Simulation summary

formula & symmetry & method & result \\
\hline
Mn$_{4}$Sc$_{2}$SiP$_{2}$ & Amm2 & DFT-r2SCAN & calculated E$_{g}$ 0.00 eV \\
Co$_{3}$Mo & R$\bar{3}$m & DFT-r2SCAN & net magnetic moment μ 0.00 μ_B/atom \\
Mg4MnN4F & I-4 & r2SCAN+rVV10 & E$_{f}$ -1.20 eV/atom \\
Eu$_{2}$CsBr$_{4}$Cl & I4/mcm & r2SCAN+rVV10 & E$_{f}$ -2.37 eV/atom \\